DFT results

ordered ScSe0.5S0.5 in P63/mmc, no. 194 by r2SCAN → volume per atom 19 Å³/atom
Zr3PdCu2Al3 in P-62m by MACE-MPA-0 (machine-learned potential) → bulk modulus 112 GPa
IrSnSe4 in C2/m by HSE06+D3(BJ) → bulk modulus 62 GPa
Cd3MgBa2Ge4 in C222, no. 21 by HSE06 → calculated band gap 0.0 eV
RbKLiBi in P21/m by r2SCAN → conduction-band effective mass 0.14 m0
Ba4AsP11 in P1 by HSE06 → calculated band gap 2.0 eV
ordered ZnS0.4Se0.6 in R3m, no. 160 by PET-OMat-S+D3(BJ) (machine-learned potential) → orientation-averaged phonon thermal conductivity at 300 K 13.21 W/(m·K), lattice contribution to the thermal conductivity normal to the c axis at 300 K 14.34 W/(m·K), κ_ph ∥ c at 300 K 10.95 W/(m·K), isotropic average of the lattice thermal conductivity tensor at 300 K in the absence of isotopic disorder 13.78 W/(m·K)
AlB2N3 in Imm2, no. 44, +2% biaxial strain in the (010) plane by DD-RSH-CAM → calculated band gap 5.3 eV
Sn2AuInAg2 in P-4m2, no. 115 by HSE06 → calculated band gap 0.0 eV
Y4S3O4 in Amm2, no. 38 by PBEsol → conduction-band effective mass 0.33 m0
CuLi5O4 in C2/m, no. 12, -1.5% biaxial strain in the (100) plane, other dimensions held by TASK → calculated smallest valence-to-conduction band gap at the same k-point 1.780 eV
Cs2AuAs in Cmcm, at 2 GPa by rev-vdW-DF2 → calculated smallest valence-to-conduction band gap at the same k-point 0.762 eV
Al2YSr in Amm2, no. 38 by PBEsol (remark: without LO-TO splitting) → top zone-centre optical mode 309 cm^-1
NiFe2Si in Imm2, no. 44 by MS1 → electronic density of states near the Fermi level (within about 0.4 eV) 0.507 states/eV per atom, electron spin polarization in an energy window around E_F -22.62 %, maximum local spin moment 2.786 μB
LuAcO3 in Cm, no. 8 by r2SCAN (remark: doubtful: the cell's symmetry or starting geometry may have kept it from a lower structure) → average high-frequency dielectric constant 4.231
Ga6InAs7 in R3m, no. 160 by optPBE-vdW (remark: doubtful: it includes the strain energy of another functional's geometry) → ΔE_f -0.3 eV per atom
AlZnAuTi in Pmmm, no. 47 by PET-OMat-S (machine-learned potential) (remark: without LO-TO splitting) → top zone-centre optical mode 319 cm^-1
B4N3P in Pm, no. 6 by HSE06 → volume per atom 7 Å³/atom
SrBa2Sb2 in P-3m1, no. 164 by PET-MAD-S 1.6 (machine-learned potential) → lowest zone-center optical phonon frequency (negative if imaginary) 61.75 cm^-1
W in Pm-3n, -1.5% biaxial strain in the (001) plane by r2SCAN → lowest zone-center optical phonon frequency (negative if imaginary) 102.0 cm^-1
Al2NiLi in Fm-3m, no. 225 by r2SCAN → D_calc 3.994 g/cc, average distance from each atom to its closest neighbor 2.528 Å, length of lattice vector a 5.837 Å, mean Ni-site bond distance (CN = 8) 2.528 Å
AuLuOSe in Cmme, no. 67 by rMS-RPBEl (remark: doubtful: it includes the strain energy of another functional's geometry) → ΔE_f -1.7 eV per atom
SnSi3 in P-4m2 by PET-MAD-S 1.6 (machine-learned potential) → volume per atom 23 Å³/atom
NiIrMnTa in Pmmm, no. 47, on the lattice of VMnIrNi by PBEsol → electronic density of states near the Fermi level (within about 0.2 eV) 0.679 states/eV per atom, Fermi-surface average of v_F 3.876 10⁵ m/s, electron spin polarization in an energy window around E_F 1.53 %, maximum local spin moment 1.284 μB